| Formula | Space group | Theory | Current spin polarisation (positive for majority spin) [%] | Minimum plasma energy ħω_p over all directions [eV] | Intraband plasma frequency maximised over crystal directions [eV] | Bulk resistivity times mean free path, ρ0λ [10⁻¹⁶ Ω m²] | ρλ along the best axis [10⁻¹⁶ Ω m²] | (ρλ)_max (worst axis) [10⁻¹⁶ Ω m²] |
|---|---|---|---|---|---|---|---|---|
| CaSc₄Rh₅ | P4/mmm | DFT-r2SCAN | 0.00 | 4.32 | 4.76 | 19.2 | 17.9 | 19.9 |
| Fe5Co4 | I4/mmm | DFT-r2SCAN | 85 | 6.38 | 6.74 | 10.7 | 9.7 | 13.6 |